## TiCaCl5 (C2/c, monoclinic)
HISS results
computed band gap: 4.2 eV

## C5H7Br2N5 (Pnma), on the lattice of C5H7Cl2N5
HSE06+D3 results
computed band gap: 3.6 eV

## C2H6Zn (P21/c), at 2 GPa
DD-RSH-CAM results
computed band gap: 6.8 eV

## TaLu2YO7 (Cmcm, orthorhombic), (001) in-plane biaxial strain of +1.5%
HSE06 results
computed band gap: 5.0 eV

## ordered In0.875Al0.125As0.25Sb0.75 (Pm, monoclinic), at the lattice parameters of Ga7AlAs2Sb6
mTASK results
remark: doubtful: the cells may differ in a second way, such as a distortion that only some of them made, so their differences needn't come from the stated change
computed band gap: 0.8 eV

## FeMnK2C6N6 (Fm-3m, cubic)
PBEsol+DMFT results
computed band gap: 3.8 eV

## 36H-SiC
DD-PBE0 results
computed band gap: 2.7 eV
lab value: SiC (6H, P63mc): band gap 3.05 eV (298 K)

## SnC2N2O2 (P-1)
HSE06 results
computed band gap: 4.1 eV

## 3R-AlCuO2
DD-PBE0 results
computed band gap: 3.5 eV

## WMnPbO6 (P312, trigonal)
PBEsol+DMFT results
computed band gap: 1.5 eV

## WSnCu6S8 (F-43m, cubic)
r2SCAN50 results
computed band gap: 4.4 eV

## Zn3Cd2MgTe6 (Cm, monoclinic), (010) in-plane biaxial strain of -2.25%
GW (G₀W₀@r2SCAN) results
computed band gap: 2.1 eV

## Cu7Nb (Fm-3m, cubic), (001) in-plane biaxial strain of -0.8%
r2SCAN results
computed band gap: 0.0 eV

## Cd4Hg2S2Te3Se (Cm, monoclinic)
HSE06 results
computed band gap: 0.4 eV

## Al2Co4VCr (R-3m, rhombohedral)
r2SCAN results
computed band gap: 0.0 eV

## Mo2Cr3C2 (C2/m), +1.2% uniaxial strain along [100]
HSE06 results
computed band gap: 0.0 eV

## InSb3S2Te4 (Pm, monoclinic), (001) in-plane biaxial strain of +1%
HSE06+D3 results
computed band gap: 0.6 eV

## In3PtLaMg (Pmma, orthorhombic)
vdW-DF-C09 results
computed band gap: 0.0 eV

## Ga5H9 (I4mm, tetragonal), under 0.5 GPa
evGW0@r2SCAN results
computed band gap: 4.5 eV

## Pb2Si6C7Ge (R3m, rhombohedral), at the lattice parameters of Sn2Si6C7Ge
GFN1-xTB (tight binding) results
remark: doubtful: the gap is so narrow that the bands may be crossed or inverted
computed band gap: 0.1 eV

## TlPtSe (C2/m, monoclinic)
PBEsol results
computed band gap: 0.0 eV

## ordered GaTe0.5S0.5 (P4/mmm, tetragonal), under 1 GPa
PBEsol results
computed band gap: 0.0 eV

## Mg4Ge3Se5Te2 (R3m)
SCAN0 results
computed band gap: 1.7 eV

## LaMg2Lu (Fm-3m, cubic)
r2SCAN results
computed band gap: 0.0 eV

## GaCo2PtSc4 (R-3m, rhombohedral)
HSE12s results
computed band gap: 0.0 eV

## AgCuSc2O4 (P-6m2, hexagonal)
evGW0@r2SCAN results
computed band gap: 3.2 eV

## Ag2KSbCl6 (R3, rhombohedral)
HSE06 results
computed band gap: 4.1 eV

## Ga2S2Te (R-3m, rhombohedral)
LDA results
computed band gap: 0.0 eV

## Pb3Mg2S3Se2 (Imm2, orthorhombic)
WC results
computed band gap: 0.6 eV

## InHgAs (C2/m, monoclinic), under uniaxial strain of +2.4% in the [001] direction
HSE06 results
computed band gap: 0.0 eV

## CuLi4Br5 (R3m, rhombohedral)
HSE06 results
computed band gap: 3.4 eV

## Re2Y2CSi2 (C2/m, monoclinic), under 9 GPa
vdW-DF3-opt2 results
computed band gap: 0.0 eV